First-principles data

Crystal & Case & Method & Remark & Adatom adsorption energy vs. free atom, sign chosen so that positive means bound [eV] \\
\hline
single Ir adatom on Si(111), with one CH3 on each top Si atom & before reaction with the surface & r2SCAN+rVV10 & this method missed its lab check; may include a change of the surface itself; an atom lies within the surface; rests on an intact structure that is metastable against reacting with the surface & 3.72 \\